| crystal | case | method | remark | electron-impact TICS at 100 eV [Å²] | electron-impact TICS at 200 eV [Å²] | electron-impact TICS at 500 eV [Å²] | electron-impact TICS at 1000 eV [Å²] |
|---|---|---|---|---|---|---|---|
| gaseous VF3 | name: vanadium trifluoride | binary-encounter-Bethe (BEB) theory on G0W0 levels//ωB97X-D3(BJ) | not checked against measurements | 6.96 | 6.47 | 4.34 | 2.78 |
| gaseous Nb(SiH3)F4 | name: tetrafluoro(silyl)niobium | binary-encounter-Bethe (BEB) theory on G0W0 levels//ωB97X-D3(BJ) | not checked against measurements | 12.9 | 11.1 | 7.00 | 4.38 |
| gaseous SiCl3(acac) | name: (acetylacetonato)trichlorosilane | binary-encounter-Bethe (BEB) theory on G0W0 levels//ωB97X-D3(BJ) | not checked against measurements | 27.4 | 21.7 | 12.7 | 7.68 |
| gaseous LaCl3(OMe2) | name: trichloro(dimethyl ether)lanthanum | binary-encounter-Bethe (BEB) theory on G0W0 levels//ωB97X-D3(BJ) | not checked against measurements | 22.6 | 17.6 | 10.2 | 6.12 |